r²SCAN predicts that Ga1 Te1 in No. 160 has a calculated E_gap of 0.48 eV. When Ga1 Te1 (layered, C2/m) is measured, the band gap is 1.8 eV (0 K).